Computed values

## trigonal SnZnSSe in P3m1, no. 156, two-dimensional (2D) nanosheet, 2 layers
HSE06 results
mean electron effective mass: 0.55 electron masses

## tetragonal CoNi4 in I4/m, no. 87, (001)-oriented surface, 6.9 Å film
r2SCAN results
mean distance to the nearest neighbour: 2.403 Å
distance between the film's outermost nuclei: 5.199 Å
shortest distance between two atoms: 2.395 Å

## tetragonal Ni5InTe in P4/mmm, no. 123
r2SCAN+SOC results
density of states within about 0.4 eV of the Fermi level: 0.593 states/eV per atom

## tetragonal Ba2SrMg in P4/mmm, no. 123, Pb on the Mg site, 1 in 8
HSE06 results
remark: doubtful: it includes the strain energy of another functional's geometry
substitution energy: -1.45 eV

## trigonal BaLa2Se3 in P-3m1, no. 164, (10-10)-oriented surface, 15.0 Å film
r2SCAN+rVV10 results
surface energy: 1.26 J/m²

## rhombohedral NaLa2NbO6 in R3, no. 146, Pb on the La site (site 2 of 2), 1 in 6
mBEEF results
net spin moment of the cell: 1 μB
largest spin moment on one atom: 0.235 μB

## tetragonal EuAu2Ge2 in I4/mmm, no. 139, (100)-oriented surface, 8.8 Å film
PBEsol results
mean distance to the nearest neighbour: 2.679 Å
distance between the film's outermost nuclei: 7.083 Å
shortest distance between two atoms: 2.499 Å

## tetragonal SrAg2SbAs in P4/nmm, no. 129
PBEsol results
lowest optical phonon at the zone centre (negative if imaginary): 23.70 cm⁻¹

## orthorhombic TaNb2Mo9 in Immm, no. 71
optPBE-vdW results
density of states within about 0.4 eV of the Fermi level: 0.547 states/eV per atom
energy of mixing from NbMo3 and TaMo3 in the Fm-3m structure: -0.212 meV/atom

## monoclinic Ge4SSe2Te in Pm, no. 6, two-dimensional (2D) nanosheet, 3 layers
rVV10 results
remark: doubtful
ionization potential: 4.51 eV

## Ga5AlN3As3 in P31m
BEEF-vdW results
volume: 17.4 Å³ per atom

## monoclinic La3Cu2Al3 in P21/m, no. 11, Pb on the Al site (9-fold site), 1 in 12
SOGGA results
remark: doubtful: it includes the strain energy of another functional's geometry
substitution energy: -0.27 eV